{"compound": "GaAl₂C", "space_group": "#166", "method": "DFT (r2SCAN)", "nearest-neighbour bond length d(Al–C) [Å]": 2.07, "nearest-neighbour bond length d(Ga–Al) [Å]": 2.47}
{"compound": "Pt₃IrS₈", "space_group": "#166", "method": "r²SCAN+rVV10", "elastic shear modulus [GPa]": 23.3, "Young's modulus E [GPa]": 61.4, "Poisson's ratio": 0.32, "mass density [g/cm3]": 7.44, "bulk modulus B [GPa]": 43.9, "elastic anisotropy index Aᵁ": 7.0}
{"compound": "Ti₂V₄Si₃C₃", "space_group": "#15", "method": "DFT (r2SCAN)", "nearest-neighbour bond length d(V–C) [Å]": 2.02, "nearest-neighbour bond length d(Ti–C) [Å]": 2.12, "nearest-neighbour bond length d(V–Si) [Å]": 2.56}
{"compound": "H₂SO₅", "space_group": "#61", "method": "r²SCAN+rVV10 shifted to the HSE06 gap", "real part of the refractive index for E ∥ a at 589 nm": 1.68, "refractive index n along [010] at λ = 589 nm": 1.56, "RI at 589 nm (along c)": 1.53}
{"compound": "BaSrAg", "space_group": "#107", "method": "DFT (r2SCAN)", "heat of formation [eV atom⁻¹]": -0.17}
{"compound": "SrAgAu₁₀", "space_group": "#47", "method": "DFT (r2SCAN)", "interband part of Im ε(ω) at a photon energy of 0.5 eV": 99, "interband part of Im ε(ω) at a photon energy of 0.75 eV": 34, "interband part of Im ε(ω) at a photon energy of 1 eV": 16, "interband part of Im ε(ω) at a photon energy of 1.25 eV": 11, "interband part of Im ε(ω) at a photon energy of 1.5 eV": 11, "interband part of Im ε(ω) at a photon energy of 2 eV": 13}
{"compound": "lacroixite (NaAl(PO₄)F)", "method": "GW (G₀W₀@r²SCAN)", "computed smallest direct gap [eV]": 9.72, "quasi-particle pole strength at the valence band top": 0.83, "quasiparticle weight at the conduction band minimum": 0.88}
{"compound": "Gd₃YO₆", "space_group": "#148", "method": "r²SCAN shifted to the HSE06 gap", "refractive index n (λ → ∞)": 1.94, "high-frequency relative permittivity": 3.75, "index of refraction at 589 nm": 1.97, "double refraction at long wavelengths": 0.001, "double refraction for 589 nm light": 0.001, "constringence": 42}
{"compound": "YNb₄N₆", "space_group": "#63", "method": "DFT (r2SCAN)", "volume-normalised absorption cross-section of a small spherical particle in water over 400–700 nm [μm²/μm³]": 19, "volume-normalised absorption cross-section of a small spherical particle in water over 700–1350 nm [μm²/μm³]": 3.3}
{"compound": "Pt6Ge2Si", "space_group": "P-62m", "method": "DFT (r2SCAN)", "elastic shear modulus [GPa]": 40.8, "Young's modulus E [GPa]": 115, "Poisson's ratio": 0.41, "mass density [g/cm3]": 16.4, "bulk modulus B [GPa]": 201, "elastic anisotropy index Aᵁ": 1.5}
{"compound": "VOBr2", "space_group": "Immm", "method": "r²SCAN+U+rVV10", "intralayer hole effective mass [m_e]": 0.51, "hole DOS effective mass [m_e]": 0.76, "NV (300 K) [cm^-3]": 1.7e+19, "energy separation to the next valence band of the same spin [eV]": 0.34, "depth of the opposite-spin valence-band top below the VBM [eV]": 0.09}
{"compound": "Ba₅Ni₂", "space_group": "#15", "method": "DFT (r2SCAN)", "avg. Bader charge (Ba) [e]": 0.68, "avg. Bader charge (Ni) [e]": -1.69}
{"compound": "Y₂HfNiCu₂Al₃", "space_group": "#38", "method": "DFT (r2SCAN)", "remark": "metallic, and in good metals electrons carry most of the heat", "electronic thermal conductivity from the Wiedemann–Franz law at 300 K [W m-1 K-1]": 15, "Pugh's ductility index (B/G)": 2.13, "longitudinal wave velocity [km/s]": 5.09, "shear wave velocity [km/s]": 2.73, "average sound velocity [km/s]": 3.05, "TD [K]": 348, "minimum phonon thermal conductivity [W m-1 K-1]": 0.86}
{"compound": "AcBeThN₃", "space_group": "#11", "method": "DFT (r2SCAN)", "heat of formation [eV atom⁻¹]": -1.47}
{"compound": "usovite-type Ba₂CaCoFe₂F₁₄", "method": "hybrid DFT (HSE06)", "computed energy band gap [eV]": 3.13}
{"compound": "NbV8Al2", "space_group": "C2/m", "method": "DFT (r2SCAN)", "Nb 4d contribution to N(EF) in states per eV per Nb atom": 0.64, "V 3d contribution to N(EF) in states per eV per V atom": 0.95, "Al 3p contribution to N(EF) in states per eV per Al atom": 0.21}
{"compound": "ErCrTeO₆", "space_group": "#163", "method": "r²SCAN+U", "remark": "4f levels left out; 4f moments left out", "pressure derivative of the band gap [meV/GPa]": 21.2, "computed slope of Eg versus the natural logarithm of volume [eV]": -3.49, "logarithmic derivative of the magnetic moment with respect to volume": 0.12, "bulk modulus B [GPa]": 165}
{"compound": "ScMgSn₃", "space_group": "#57", "method": "DFT (r2SCAN)", "total DOS at the Fermi energy calculated with SOC [per eV per atom]": 0.44}
{"compound": "CaMg₃Ni₈", "space_group": "#160", "method": "DFT (r2SCAN)", "net magnetization [μB per atom]": 0.21}
{"compound": "Rb₂KU₂O₇", "space_group": "#63", "method": "r²SCAN+U", "energy separation between the spin-up and spin-down valence band maxima [eV]": 0.91, "absolute difference between majority- and minority-spin CBM energies [eV]": 0.04}
{"compound": "La2SiBr2", "space_group": "P-3m1", "method": "r²SCAN+rVV10", "electron effective mass m* [m_e]": 0.38}
{"compound": "K₂Mn₃V₂O₈(CO₃)", "space_group": "#176", "method": "r²SCAN+U", "Weiss temperature [K]": -168, "experiment": "Curie-Weiss temperature = -114 K (Curie-Weiss fit 200-300 K with temperature-independent term, B = 1 T, magnetic susceptibility)"}
{"compound": "Na₅SrNbP₄", "space_group": "#9", "method": "r²SCAN shifted to the HSE06 gap", "computed absorption onset relative to the band gap [eV]": 0.21, "lowest photon energy with direct absorption coefficient α_dir ≥ 10 μm⁻¹ [eV]": 2.31, "α_direct at λ = 589 nm [per μm]": 0.60, "ideal solar cell efficiency η (thickness L = 0.5 μm, direct absorption) [%]": 17.8}
{"compound": "Ti₂NbSn", "space_group": "#63", "method": "DFT (r2SCAN)", "remark": "metallic, and in good metals electrons carry most of the heat", "electronic thermal conductivity from the Wiedemann–Franz law at 300 K [W m-1 K-1]": 11, "Pugh's ductility index (B/G)": 2.25, "longitudinal wave velocity [km/s]": 5.55, "shear wave velocity [km/s]": 2.93, "average sound velocity [km/s]": 3.27, "TD [K]": 372, "minimum phonon thermal conductivity [W m-1 K-1]": 0.92}